a single Zr adatom on bare α-quartz SiO2(0001), closed by siloxane bridges / r²SCAN+rVV10 (remark: this method missed its lab check on barriers; the search for paths was incomplete) / E$_{d}$ (hopping, easiest direction): 0.132 eV / E$_{d}$ (hopping, second easiest direction): 0.155 eV
adsorbed Ta monomer on the p(2×2) buckled-dimer phase of clean Ge(100) / r²SCAN+rVV10 (remark: this method missed its lab check on barriers; it lies within the top layers, so is no ordinary adatom; may depend on the cell and k-mesh; assumes that the spin changes freely along the path) / E$_{d}$ (hopping, easiest direction): 2.380 eV
a single Ru adatom on two layers of pseudomorphic Cu on Pt(111) / r²SCAN+rVV10 (remark: not checked against measurements; the search for paths was incomplete; the adatom is metastable, as it's lower once it enters or rearranges the surface; it may sink or react before it hops; a saddle lies slightly off the traced path; the adatom is partly embedded, or the surface buckles under it; functionals disagree on its spin; the slab's magnetism may be an artefact; the added element's arrangement is assumed) / E$_{d}$ (hopping, easiest direction): 0.222 eV / E$_{d}$ (hopping, second easiest direction): 0.222 eV / E$_{exch}$, barrier for swapping with a top-layer atom: 0.070 eV
B/Mo(100) (single adatom) / GGA-PBEsol (remark: the same calculation in r2SCAN+rVV10 missed its lab check on barriers) / E$_{d}$ (hopping, easiest direction): 1.777 eV